First-principles data

crystal  symmetry  system  theory  remark  calculated smallest valence-to-conduction band gap at the same k-point [eV]
orthorhombic Cd2SrO3  Cmmm, #65  at the lattice parameters of SrCu2O3  HSE12s  doubtful  0.747
trigonal MoSnW2S8  P3m1, #156  -  GFN1-xTB (tight binding)  doubtful: it relaxed to a cell whose proportions differ from the given one's by over 8%  0.968